| Formula | Case | Functional | Remark | Core-level Zr 3d5/2 binding energy (from the vacuum level of the adsorbate-free surface, calibrated to one measured line) [eV] |
|---|---|---|---|---|
| hydroxylated (-111) face of monoclinic-phase ZrO2 bearing 4.5 bridging OH groups per square nanometer | surface Zr atom (bonded to 7 O, and to O of the adsorbate; 1.9 Å below the adsorbate-free surface's top heavy atom) beside reacted H2O2 (split into HO2 (on Zr) and H (on O)), coverage = 0.75/nm2 | PBEsol ΔSCF on r2SCAN+rVV10 geometries | its lab check passed, but had no case like this; its calibration, in a metal, may not carry over; other products may be lower; less sure for a transition metal in a compound | 186.00 |